When CuB2O4 in I-42d is calculated with DFT (r2SCAN) (remark: the magnetic order is undecided), the net spin moment is 0.10 μ_B/atom. When the (001) ordered K₀.₂₅Na₂.₇₅AlF₆ surface in P1 is calculated with DFT (r2SCAN), the E_surf is 0.58 J m-2. We ran r²SCAN+U on Co₅CaO₁₀ in C2/c and found that its computed band-gap energy is 1.55 eV. We ran DFT (r2SCAN) on InMg₆LiS₈ in Fm3̄m and found that its net spin moment is 0.00 μ_B/atom. We ran DFT (r2SCAN) on the (231) WLuLaB₆ surface in Pbam and found that its E_surf is 2.15 J m-2. When Mg3NiO4 in Pm-3m (temperature: 300) is calculated with r²SCAN+U, the four-phonon scattering fraction for heat-carrying modes at room temperature from the Boltzmann transport equation with r2SCAN+U is 6.0 %, the Λ_50 (r2SCAN+U phonon BTE, 300 K) is 204.6 nm and the gain in phonon thermal conductivity at room temperature with a single isotope per element (r2SCAN with a Hubbard U) is 5.7 %. When V₄Nb₂O₉ in P3̄c1 is calculated with r²SCAN+U, the computed Kane energy at the minimum direct band gap is 0.00 eV, the computed offset of the absorption edge above E_g is 0.09 eV, the double refraction for 589 nm light is 0.099 and the refractive index at 589 nm is 1.68. We ran r²SCANh on Hf₄Rb₄Ge₃O₁₆ in Pba2 and found that its formation energy per atom is -2.74 eV/atom. We ran DFT (r2SCAN) on Bi₂SnCa in I4̄2d and found that its formation energy per atom is -0.25 eV/atom. We ran r²SCAN+rVV10, for the best-conducting or the mean polarisation on Nb₃Hg₄Sr₂O₁₀ in Cmmm (remark: above a zero of ε1 at 1.28 eV that is too damped to count) and found that its E_pl of the lowest plasmon mode (best-conducting or average polarization) is 2.74 eV. When Li3SnGe2 in I41/a is calculated with rev-vdW-DF2, the computed band-gap energy is 0.00 eV. We ran DFT (r2SCAN) on VScB₃ in Cmcm and found that its volume per atom is 9.6 Å³/atom. When the (011̄3) CdI surface in P3̄m1 is calculated with r²SCAN+rVV10, the E_surf is 0.19 J m-2. We ran r²SCAN+rVV10 on titanium nitride fluoride (TiNF) in Pmmn and found that its modulus of rigidity is 59 GPa and its Young's modulus is 144 GPa. We ran r²SCAN+U on MoLu₂O₆ in P321 and found that its net spin moment is 0.00 μ_B/atom. We ran DFT (r2SCAN) on ordered Hf₀.₇₅Zr₀.₂₅O₂ in I4̄2m and found that its computed band-gap energy is 5.04 eV. We ran r²SCAN+rVV10 on the (331) surface of CsRbKSb in F-43m (remark: perhaps lowered by a distortion) and found that its E_surf is 0.34 J m-2. We ran DFT (r2SCAN) on ScNa₄As in I4/mmm (spin-orbit: if heavy) and found that its phonon-limited resistivity at room temperature along the most conductive direction (r2SCAN, with any spin-orbit correction) is 7.64 μΩ-cm, its resistivity anisotropy ρ_max/ρ_min (r2SCAN, with any spin-orbit correction) is 37.47, its Ziman resistivity ρ_e-ph at T = 77 K (r²SCAN plus SOC correction, if any) is 2.15 μΩ-cm, its r2SCAN phonon-limited temperature coefficient of resistivity α at room temperature with any correction for spin-orbit coupling is 0.351 % per K, its electron mean free time in the Drude model at room temperature is 29.6 fs and its r2SCAN plasma frequency is 3.82 eV. We ran DFT (r2SCAN) on Ni11BeGe4 in I4/mmm and found that its density is 8.99 g/cm³, its formation energy with respect to competing phases is 36 meV per atom, its E_coh is 4.63 eV/atom and its density of states at the Fermi energy is 0.40 per eV per atom. When SrSn4Te5 in I4 (temperature: 600, bands: hse06, carriers: holes, doping: 19) is calculated with strained cells' stresses (r²SCAN+rVV10), the longitudinal elastic modulus (AMSET input) is 68 GPa. When AuAlGeTe4 in I-4 (temperature: 300, mass of: Au, mass: 107.9) is calculated with Boltzmann equation in r²SCAN+rVV10, with Au's mass set to 107.9, the Tr(κ_ph)/3 at room temperature from the phonon Boltzmann equation at the r2SCAN level, with one atomic species assigned a different mass is 2.03 W/m·K, the largest principal value of the r2SCAN BTE lattice thermal conductivity tensor at room temperature with the mass of one element artificially altered is 2.09 W/m·K, the lattice thermal conductivity along the least conductive direction at room temperature (BTE, r2SCAN, one element's atomic mass modified) is 1.89 W/m·K, the lattice thermal conductivity anisotropy κ_max/κ_min at room temperature with one element's mass changed (BTE, r2SCAN) is 1.11, the orientationally averaged lattice thermal conductivity κ_l at room temperature with monoisotopic elements and mass substitution on one species (Peierls–Boltzmann equation, r2SCAN) is 2.05 W/m·K and the r²SCAN BTE mode-averaged phonon linewidth normalized by frequency at room temperature with mass substitution on one element is 1.96 %. When MgNiP2O7 in C2 is calculated with r²SCAN+U (remark: without LO-TO splitting), the maximum zone-center phonon frequency (no LO-TO splitting) is 1144 cm^-1. We ran linear response in PBEsol, with spin-orbit coupling on InY₂Te₄ in R3̄m and found that its λ_ep including spin-orbit effects is 0.94. When In₅Au₃La₂ in Cmc2₁ is calculated with DFT (r2SCAN), the volume per atom is 24.0 Å³/atom.